Calculations on an In atom (with a share of the trapped electrons; neighbours O at 2.08, 2.10, 2.14 and 2.25 Å; nearest metal In at 2.84 Å; 4.87 Å from the defect) at interstitial H (charge -1; as a hydroxyl; nearest metals In at 2.5 Å, In at 2.5 Å, Zn at 2.5 Å, In at 2.6 Å and In at 2.7 Å) in amorphous 5:1:3 indium-gallium-zinc oxide with HSE06 ΔSCF on r2SCAN geometries (remark: not checked against measurements; a learned potential made the glass; it may ionize in a larger cell; metals trap two of the electrons, and in HSE06 such forms are almost never as stable as charge +1; includes a lasting rearrangement of the glass; without the cell's charged background, about 0.2 eV higher per unit of positive charge) yield a ΔE_B(In 3d) with respect to the pristine-film In average of -0.92 eV. With HSE06, we obtain for O vacancy with added H near the amorphous HfO2/amorphous SiO2 interface (2.7 Å into the a-HfO2 from interface 1) (remark: one site in one model; a metastable level; the passivant doesn't stay bonded at the defect; this method missed its lab check) an ε(+2/+1) − E_VBM, a-HfO2 of 1.55 eV.